Calculated properties

Crystal	Space group	System	Theory	Electron affinity [eV]
zinc-blende mercury selenide	F-43m	(110) slab, 6.5 Å thin film	rSCAN	4.6